Q: What does r2SCAN meta-GGA give for an N dangling bond (backed by three Ga) with added H near the interface of SiO2 on the polar faces of GaN (distance from interface 2 1.1 Å, within GaN, (0001̄) N-face in contact with SiO₂) (remark: one site in one model; a lower structure may be missing; not checked against measurements)?
A: The binding energy (positive if bound) relative to interstitial H 4.8 Å into the GaN (Fermi level at the VBM of GaN) is 2.17 eV, the binding energy (positive if bound) relative to interstitial H 4.8 Å into the GaN (Fermi level at mid-gap of GaN) is 3.35 eV and the binding energy (positive if bound) relative to interstitial H 4.8 Å into the GaN (Fermi level at the CBM of GaN) is 3.21 eV.